formula & space group & case & method & remark & result \\
\hline
Sc$_{3}$As$_{2}$Se & P$\bar{3}$m1 & - & HSE12s & - & density of states within about 0.2 eV of the Fermi level 0.237 states/eV per atom \\
Au$_{3}$NbS$_{2}$Se$_{2}$ & Cmm2 & - & GGA-PBEsol & doubtful & volume 25.8 Å³/atom \\
ordered Cd$_{0.5}$Zn$_{0.5}$O & I4$_{1}$/amd & at 2.5 GPa & r²SCAN & - & volume 11.4 Å³/atom \\
ordered Mg$_{0.5}$Cd$_{0.5}$Se & I$\bar{4}$2d & - & PET-MAD-S 1.6 (machine-learned potential) & - & elastic constant C44 24.25 GPa; Poisson's ratio (Hill average) 0.342; longitudinal speed of sound in a polycrystal 3.973 km/s; transverse speed of sound in a polycrystal 1.948 km/s; elastic Debye temperature 215.8 K \\
CaMg$_{2}$BN$_{3}$ & I4/mmm & - & vdW-DF2 & - & electron effective mass 0.28 m_e \\
Mg$_{3}$In$_{2}$O$_{6}$ & R3m & - & r²SCAN & - & computed band gap 1.96 eV \\
Al$_{3}$MoRu$_{2}$ & P4/mmm & on the lattice of Ti3MoRu2 & SevenNet-0 (machine-learned potential) & - & bulk modulus 129 GPa \\
LiZrRhPb & F$\bar{4}$3m & - & rVV10 & doubtful & hole mass (harmonic mean over directions) 0.949 m_e \\
Co3RuAl4 & Im-3m & - & GGA-PBEsol & - & density 6.785 g/cm³; mean distance to the nearest neighbour 2.484 Å; lattice constant a 5.737 Å; mean distance from the Ru site to its 8 nearest neighbours 2.484 Å \\
MoWCoNi$_{2}$Si$_{4}$ & C2 & C2 order with 100% unlike pairs & HSEsol+SOC & doubtful: it includes the strain energy of another functional's geometry & energy relative to the Cm order -1.678 meV/atom \\
ScBi$_{2}$SeS$_{3}$Cl & Cm & -0.75% biaxial strain in the (001) plane & HSE06 & doubtful: a label or description may not fit the structure that was computed & lattice constant a 12.56 Å; lattice constant c 9.643 Å; density 5.576 g/cm³; mean distance to the nearest neighbour 2.684 Å; shortest distance from Cl to its first shell of neighbours 3.131 Å; longest distance from Cl to its first shell of neighbours 4.087 Å \\
Ti$_{3}$IrNi$_{3}$Si$_{5}$ & R3m & +2% biaxial strain in the (0001) plane & r²SCAN & - & strain normal to the (0001) plane -1.731 % \\
Sr$_{3}$TiAl$_{2}$O$_{9}$ & P$\bar{3}$m1 & +3% uniaxial strain along [0001], other dimensions held & r²SCAN & - & density of states within about 0.4 eV of the Fermi level 0.550 states/eV per atom; energy relative to the unstrained cell 9.245 meV/atom; uniaxial stress, positive in tension 8.932 GPa \\
Ag$_{10}$Au$_{2}$In$_{3}$Bi & Pmmm & - & MACE-MPA-0 (machine-learned potential) & - & formation energy -0.04 eV/atom \\
cesium lead bromide (CsPbBr$_{3}$) & Cmcm & +2% uniaxial strain along [100] & HSE06 & - & computed band gap 3.56 eV \\
PbZn3SSe3 & Pmm2 & +1.5% uniaxial strain along [010] & GGA-PBEsol & doubtful & hole mass (harmonic mean over directions) 0.450 m_e \\